## alpha-Al2O3 (space group R-3c), P on O's site, charge +1, atom: Al with 5 O at 1.74 to 2.28 Å and 1 P at 2.20 Å, 2.2 Å from the defect
PBEsol ΔSCF on r2SCAN geometries results
remark: such values missed their lab check, which had only other elements
Al 2p core-level binding energy shift from the defect-free crystal: 0.13 eV